formula & space group & system & functional & result \\
\hline
monoclinic lanthanum oxyorthosilicate & - & - & r2SCAN & formation energy -3.61 eV per atom \\
orthorhombic lanthanum vanadite & Pnma, no. 62 & (121) surface plane & r2SCAN & surface energy 1.28 J/m² \\
Y2O2Te & Amm2 & - & r2SCAN & formation energy -3.23 eV per atom \\
monoclinic As$_4$P$_7$ & C2/c, no. 15 & - & vdW-DF3-opt2 & calculated band gap 0.84 eV \\
orthorhombic dinickel germanide & Pnma, no. 62 & slab: large & RPBE & adsorption energy of Cl by RPBE -0.80 eV \\
tetragonal TaIr$_5$Zn$_2$ & I4/mmm, no. 139 & - & r2SCAN & density 18.56 g/cm³; energy above competing phases 20 meV/atom; cohesive energy 6.29 eV/atom; states at Fermi level 0.37 per eV per atom \\
tetragonal ReFeIr$_2$ & P4/mmm, no. 123 & - & r2SCAN & volume 13.9 Å³ per atom \\
tetragonal In$_4$Se$_5$S & I$\bar{4}$m2, no. 119 & - & r2SCAN & density 5.48 g/cm³; energy above competing phases 11 meV/atom; cohesive energy 3.21 eV/atom \\